Simulation summary

At the r2SCAN level, Ti6InSb (space group No. 200) shows a net magnetic moment μ of 0.9 μB per atom.